Task: estimate the r2SCAN+rVV10 result for cubic Rb2Pb2Te3(100) surface [I213].
Answer: valence band maximum below the vacuum level 4.62 eV

Q: What does r2SCAN give for orthorhombic CaMg3O4(201) surface [Cmmm]?
A: The valence band maximum below the vacuum level is 4.86 eV.

Q: What does r2SCAN+rVV10 give for rhombohedral ErInTe2(0001) surface [R-3m] (remark: 4f levels left out)?
A: The valence band maximum below the vacuum level is 3.84 eV.

Task: estimate the r2SCAN+U+rVV10 result for orthorhombic Fe2WO6(010) surface [Pbcn].
Answer: valence band maximum below the vacuum level 6.40 eV

Task: estimate the r2SCAN result for orthorhombic Rb5YO4(101) surface [Pmmn].
Answer: valence band maximum below the vacuum level 2.58 eV

Task: estimate the r2SCAN result for orthorhombic Ag3B5O9(010) surface [P212121].
Answer: valence band maximum below the vacuum level 6.36 eV

Q: What does r2SCAN give for monoclinic WO3(001) surface [P21/c]?
A: The valence band maximum below the vacuum level is 8.11 eV.

Q: What does r2SCAN give for tetragonal CuHg2InSe4(001) surface [I-42m]?
A: The valence band maximum below the vacuum level is 4.99 eV.

Q: What does r2SCAN give for rhombohedral K3CuS2(11-20) surface [R-3c]?
A: The valence band maximum below the vacuum level is 2.70 eV.

Q: What does r2SCAN give for orthorhombic HoCrO3(121) surface (remark: 4f levels left out)?
A: The valence band maximum below the vacuum level is 4.99 eV.

Task: estimate the r2SCAN result for orthorhombic BaTa2O6(010) surface [Pmc21].
Answer: valence band maximum below the vacuum level 6.22 eV

Task: estimate the r2SCAN result for trigonal CaZn2F6(10-11) surface [P-31m].
Answer: valence band maximum below the vacuum level 8.09 eV